Simulation summary

Crystal & Space group & Theory & Result \\
\hline
Pd8CuGe2 & No. 71 & r²SCAN & E_f -0.32 eV/atom \\
SrLaCu2Si2 & No. 164 & r²SCAN & average QTAIM atomic volume of Sr 19.6 Å³; average QTAIM atomic volume of La 22.2 Å³; average QTAIM atomic volume of Cu 19.3 Å³; average QTAIM atomic volume of Si 26.2 Å³ \\
Pu2ONBr & No. 12 & r²SCAN & E_f -2.33 eV/atom \\
Ca3Pd7Al2 & No. 166 & r²SCAN & R at λ = 450 nm 54 %; R at λ = 550 nm 59 %; R at λ = 633 nm 63 %; R at λ = 650 nm 64 % \\
Cr4GeS8 & No. 216 & r²SCAN & pressure derivative of the band gap -1.5 meV/GPa; calculated slope of E_g versus the natural logarithm of volume 0.09 eV; logarithmic derivative of the magnetic moment with respect to volume 0.39; bulk modulus −V(∂P/∂V) 63.1 GPa \\
La6Ag2ON & No. 14 & r²SCAN+rVV10 & EFG V_zz (N) -0.58 ×10²¹ V/m²; η_Q(N) 0.42; N NQCC (absolute value) 0.287 MHz; maximum nitrogen nuclear quadrupole resonance (NQR) frequency 0.245 MHz \\
HfZrBiAs & No. 164 & r²SCAN & mean ε2 over 800–2500 nm (interband only, no Drude term) 34 \\
La6Pt4Bi & No. 63 & r²SCAN & atomic volume 30.4 Å³ per atom \\
hexagonal dysprosium oxide & - & r²SCAN & energy separation between the two highest valence bands 0.39 eV \\
AsPO4 & No. 11 & r²SCAN+rVV10 & m_h* (DOS) 2.0 m_e; N_v at 300 K 7.3e+19 per cm³; energy separation between the two highest valence bands 0.00 eV \\
SrCuScTeS2 & Cmcm & r²SCAN & energy above the convex hull 94 meV/atom; cohesive energy E_c 4.60 eV/atom; ρ_calc 4.48 g/cm^3; E_form (SOC) -1.610 eV/atom \\
ScPdGa4 & No. 63 & r²SCAN & calculated VBM–CBM gap 0.00 eV \\
AgPbMnBr6 & No. 149 & r²SCAN+U+rVV10 & site-projected magnetic moment of Ag -0.22 μ_B; site-projected magnetic moment of Mn 4.52 μ_B; site-projected magnetic moment of Br -0.07 μ_B \\
Pr2Re3Si5 & No. 128 & r²SCAN & DOS(E_F) 0.37 per eV per atom \\
LaScGe & No. 129 & r²SCAN & ε_2^inter(3 eV) 12; ε_2^inter(5 eV) 7.6 \\
K2ZnSb(SH)S3 & No. 2 & r²SCAN & electron DOS effective mass 1.1 m_e; effective conduction band density of states (300 K) 3.1e+19 per cm³; ΔE to next CB 0.11 eV; hole effective mass m_h* 2.9 m_e; m_h* (DOS) 4.9 m_e; N_v at 300 K 2.7e+20 per cm³ \\
BaMg2PtGa & No. 107 & r²SCAN & unscreened Drude plasma frequency ħω_p 4.37 eV; minimum principal-axis bare plasma energy ħω_p,min 4.21 eV; first (lowest) plasmon energy 10.00 eV; localised surface plasmon Q factor (−ε_1/ε_2) for 633 nm light 0.87; solar-weighted absorptance of an optically thick sample 35 %; fraction of daylight transmitted by a 10-nm-thick film 37 % \\
CaIrPtGa2 & No. 129 & r²SCAN & average QTAIM atomic volume of Ca 13.5 Å³; average QTAIM atomic volume of Ir 22.9 Å³; average QTAIM atomic volume of Pt 27.8 Å³; average QTAIM atomic volume of Ga 14.2 Å³ \\
CoZnIn & No. 47 & r²SCAN & total magnetic moment per atom 0.00 Bohr magnetons per atom \\
La8Sn3Sb3 & No. 5 & r²SCAN+rVV10 & maximum ρλ over the transport axes 37.5 ×10⁻¹⁶ Ω m²; spin polarization of the current 43 % \\
YNbPt6 & No. 123 & r²SCAN & incompressibility 221 GPa \\
CsZn2TlSb2 & P-3m1 & r²SCAN+rVV10 & atomic volume 32.0 Å³ per atom \\
K3MnBr5 & No. 140 & r²SCAN+U+rVV10 & average QTAIM atomic volume of K 21.9 Å³; average QTAIM atomic volume of Mn 14.4 Å³; average QTAIM atomic volume of Br 41.0 Å³ \\
Ca2Pd5Sb2 & No. 123 & r²SCAN & Re(ε) at 633 nm -1.5; ε_2 at 633 nm 15 \\